First-principles data

We ran LDA on hcp Cd (P63/mmc) (at 3 GPa) and found that its electronic density of states near the Fermi level (within about 0.2 eV) is 0.222 states/eV per atom and its average electron speed at the Fermi level is 13.97 10⁵ m/s.
We ran PET-OMat-S (machine-learned potential) on Al4NPAs2 (R3m) and found that its mean atomic volume is 19.4 Å^3/atom.
When Co2CaGe2 (I4/mmm) is calculated with PBE, the mean atomic volume is 16.3 Å^3/atom.
We ran PBEsol on CaAl2 (I4/mmm) (remark: without LO-TO splitting) and found that its maximum zone-center phonon frequency (no LO-TO splitting) is 267 cm-1.
We ran PBEsol on V2Ta Laves phase (Fd-3m) (+1.6% uniaxial strain along [111]) and found that its electronic density of states near the Fermi level (within about 0.2 eV) is 1.272 states/eV per atom, its total energy per atom referenced to zero strain is 0.827 meV atom⁻¹ and its uniaxial tensile stress (negative in compression) is 1.639 GPa.
We ran r2SCAN on WHfO5 (Pmn21) (remark: doubtful: it includes the strain energy of another functional's geometry) and found that its ΔE_f is -2.86 eV per atom.
When ordered Na0.5Li0.5Ge2O3 (P-3m1) is calculated with PBE (remark: doubtful), the electronic density of states near the Fermi level (within about 0.4 eV) is 0.327 states/eV per atom.
When Ta2Ru2RhCo3 (C2/m) is calculated with MACE-MPA-0 (machine-learned potential), the incompressibility is 254 GPa.